Calculated properties

(001)-oriented FeSi-type SnRh surface, 10.3 Å film; PET-OMat-S (machine-learned potential); E_surf 0.9 J/m²
(110)-oriented TiGeSi surface (Fdd2), 6.4 Å film; DFT-PBEsol; E_surf 1.9 J/m²
(100)-oriented NbTaN2 surface (Imm2), 5.9 Å film; MACE-MPA-0 (machine-learned potential); E_surf 2.5 J/m²
(11-20)-oriented Al2AsSb surface (R3m), 10.6 Å film; LAK (remark: doubtful: it includes the strain energy of another functional's geometry); E_surf 0.7 J/m²
(100)-oriented CuYAs2 surface (P4/nmm), 7.7 Å film; DFT-PBEsol; E_surf 1.3 J/m²
CdZn4Se5 (I-4m2), (100) surface, 8.1 Å film; DFT-PBEsol; E_surf 0.4 J/m²
(010)-oriented W3VTa2 surface (Cmmm), 6.8 Å film; DFT-PBEsol; E_surf 3.1 J/m²
Al4P3As (R3m), (11-20) surface, 5.9 Å film; DFT-PBE; E_surf 0.9 J/m²